Simulation summary

At the hybrid DFT (HSE06) level, NH₄CN₇ in P2₁ shows a calculated lowest direct bandgap of 4.77 eV and a calculated SOC-corrected band gap of 4.75 eV.

At the hybrid DFT (HSE06) level, KAgPdF₆ in P312 shows a calculated lowest direct bandgap of 2.89 eV and a calculated SOC-corrected band gap of 2.74 eV.

At the hybrid DFT (HSE06) level, NaTl3Ce2S6 in C2/m shows a calculated lowest direct bandgap of 1.51 eV, a calculated SOC-corrected band gap of 1.40 eV and a calculated minimum direct band gap with spin-orbit coupling of 1.40 eV.

According to r2SCAN+U, Ra₂NpO₂(PO₄)₂ in C2/m has a calculated lowest direct bandgap of 2.25 eV and a calculated SOC-corrected band gap of 1.81 eV.

According to hybrid DFT (HSE06), Rb₂AgVBr₆ in C2/m has a calculated lowest direct bandgap of 2.08 eV.

At the hybrid DFT (HSE06) level, NaUO₂Br₂ in Amm2 shows a calculated lowest direct bandgap of 3.68 eV.

At the hybrid DFT (HSE06) level, Cs₂NaAgF₆ in Fm-3m shows a calculated lowest direct bandgap of 2.87 eV.

According to hybrid DFT (HSE06), C13H9IN2O6 in P-1 has a calculated lowest direct bandgap of 3.12 eV, a calculated SOC-corrected band gap of 2.98 eV and a calculated minimum direct band gap with spin-orbit coupling of 2.98 eV.

At the hybrid DFT (HSE06) level, Tl₂NiAs₂O₆ in P-1 shows a calculated lowest direct bandgap of 3.30 eV and a calculated SOC-corrected band gap of 3.28 eV.

According to r2SCAN+rVV10, ZnInBrCl₂ in P2₁/m has a calculated lowest direct bandgap of 3.31 eV.

At the hybrid DFT (HSE06) level, K₂TlAsF₆ in P1 shows a calculated lowest direct bandgap of 5.45 eV, a calculated SOC-corrected band gap of 5.04 eV and a calculated minimum direct band gap with spin-orbit coupling of 5.28 eV.

According to hybrid DFT (HSE06), BaAuScSe₂S in Cmcm has a calculated lowest direct bandgap of 1.91 eV, a calculated SOC-corrected band gap of 1.63 eV and a calculated minimum direct band gap with spin-orbit coupling of 1.88 eV.

At the hybrid DFT (HSE06) level, RbNiAsCl₆ in P312 shows a calculated lowest direct bandgap of 3.81 eV.

At the GW (G0W0@r2SCAN) level, SrAgTeF in P4/nmm shows a calculated lowest direct bandgap of 2.58 eV, a spectral weight of the quasiparticle peak at the VBM of 0.79, a quasiparticle weight at the conduction band minimum of 0.81, a calculated SOC-corrected band gap of 2.38 eV and a calculated minimum direct band gap with spin-orbit coupling of 2.38 eV.

According to DFT (r2SCAN), CaZnP in C2/m has a calculated lowest direct bandgap of 1.03 eV.

According to hybrid DFT (HSE06), Cs₂AuH in Cmcm has a calculated lowest direct bandgap of 0.57 eV, a calculated SOC-corrected band gap of 0.58 eV and a calculated minimum direct band gap with spin-orbit coupling of 0.58 eV.